{"compound": "rhombohedral Ti5Si(10-10) surface", "space_group": "R32", "system": "5.7 Å film", "method": "DFT (LDA)", "remark": "doubtful: it includes the strain energy of another functional's geometry", "specific surface energy [J m-2]": 2.37}
{"compound": "tetragonal Fe3Co3Pt2Ni2(110) surface", "space_group": "P4mm", "system": "3.9 Å film", "method": "DFT-PBEsol", "specific surface energy [J m-2]": 2.43}
{"compound": "tetragonal Y5IrZn4(110) surface", "space_group": "P4/mmm", "system": "7.4 Å film", "method": "SevenNet-l3i5 (machine-learned potential)", "specific surface energy [J m-2]": 0.71}
{"compound": "monoclinic Pb3SnS4(010) surface", "space_group": "P2_1/m", "system": "10.3 Å film", "method": "SCAN+rVV10", "remark": "doubtful: it includes the strain energy of another functional's geometry", "specific surface energy [J m-2]": 0.46}
{"compound": "trigonal ordered Mg0.5Hg0.5Te(11-20) surface", "space_group": "P3m1", "system": "9.2 Å film", "method": "DFT-r2SCAN", "specific surface energy [J m-2]": 0.23}
{"compound": "trigonal Ni2AuSn2(11-20) surface", "space_group": "P3m1", "system": "6.4 Å film", "method": "DFT-HSE06", "remark": "doubtful: it includes the strain energy of another functional's geometry", "specific surface energy [J m-2]": 1.09}
{"compound": "orthorhombic TaPt2Ni(100) surface", "space_group": "Pmmn", "system": "11.0 Å film", "method": "DFT-r2SCAN", "specific surface energy [J m-2]": 2.18}
{"compound": "MgLaSn", "space_group": "I4/mmm", "system": "(100) surface, 9.1 Å film", "method": "SOGGA", "remark": "doubtful: it includes the strain energy of another functional's geometry", "specific surface energy [J m-2]": 1.16}
{"compound": "tetragonal Ba2YO3F(100) surface", "space_group": "P4/nmm", "system": "6.5 Å film", "method": "TM", "remark": "doubtful: it includes the strain energy of another functional's geometry", "specific surface energy [J m-2]": 0.80}
{"compound": "tetragonal ordered SnS0.2Se0.8(100) surface", "space_group": "I4/mmm", "system": "6.3 Å film", "method": "CHGNet 0.3.0 (machine-learned potential)", "specific surface energy [J m-2]": 0.16}
{"compound": "monoclinic strontium selenite(001) surface", "space_group": "P2_1/m", "system": "18.7 Å film", "method": "WC", "remark": "doubtful: it includes the strain energy of another functional's geometry", "specific surface energy [J m-2]": 0.35}
{"compound": "cubic AgSnSb(110) surface", "space_group": "F-43m", "system": "4.8 Å film", "method": "DFT-r2SCAN", "specific surface energy [J m-2]": 0.40}
{"compound": "triclinic HfZr4N(110) surface", "space_group": "P-1", "system": "3.7 Å film", "method": "DFT-HSE06", "remark": "doubtful: it includes the strain energy of another functional's geometry", "specific surface energy [J m-2]": 1.98}
{"compound": "tetragonal MgScNi(110) surface", "space_group": "P4/mmm", "system": "4.5 Å film", "method": "DFT-r2SCAN", "specific surface energy [J m-2]": 1.19}
{"compound": "tetragonal ordered TiIn0.5Ga0.5(110) surface", "space_group": "P4/mmm", "system": "4.1 Å film", "method": "DFT (LDA)", "remark": "doubtful: it includes the strain energy of another functional's geometry", "specific surface energy [J m-2]": 1.73}
{"compound": "hexagonal ZrAuCu(11-20) surface", "space_group": "P-6m2", "system": "8.9 Å film", "method": "MACE-MPA-0 (machine-learned potential)", "specific surface energy [J m-2]": 1.54}
{"compound": "orthorhombic VIr2Al8(001) surface", "space_group": "Immm", "system": "11.1 Å film", "method": "DFT-PBEsol", "specific surface energy [J m-2]": 2.13}
{"compound": "NbWMo4", "space_group": "Cmm2", "system": "(100) surface, 9.5 Å film", "method": "DFT-r2SCAN", "specific surface energy [J m-2]": 3.50}
{"compound": "V4SnC2Se", "space_group": "P-6m2", "system": "(11-20) surface, 7.7 Å film", "method": "DFT-PBEsol", "specific surface energy [J m-2]": 2.14}
{"compound": "hexagonal Mg2RuSn(11-20) surface", "space_group": "P6_3/mmc", "system": "9.1 Å film", "method": "DFT-PBEsol", "specific surface energy [J m-2]": 1.17}
{"compound": "zirconium sulfocarbide MAX phase(11-20) surface", "system": "6.8 Å film", "method": "PET-MAD-S 1.6 (machine-learned potential)", "specific surface energy [J m-2]": 2.33}
{"compound": "monoclinic Zr2RhAu6(010) surface", "space_group": "C2/m", "system": "3.8 Å film", "method": "DFT-r2SCAN", "specific surface energy [J m-2]": 1.41}
{"compound": "Hf2Ni4ZnAl", "space_group": "P-3m1", "system": "(10-10) surface, 10.5 Å film", "method": "GAM", "remark": "doubtful: it includes the strain energy of another functional's geometry", "specific surface energy [J m-2]": 2.54}
{"compound": "MgCdSSe", "space_group": "Cm", "system": "(010) surface, 8.3 Å film", "method": "DFT-r2SCAN", "specific surface energy [J m-2]": 0.45}